We ran r2SCAN on triclinic Cd₂BiSbAs₂O₁₀ (P1, No. 1) and found that its average bond length from Sb to its 5 closest atoms is 2.194 angstrom.

When orthorhombic Ca₂BiSbSe₄F₂ (Imma, No. 74) is calculated with r2SCAN+D3(BJ), the average bond length from Sb to its 5 closest atoms is 2.809 angstrom.

We ran PBEsol on Ga2Al6N4SbAs3 (Cm) and found that its average bond length from Sb to its 5 closest atoms is 2.727 angstrom and its average bond length from As to its 5 closest atoms is 2.621 angstrom.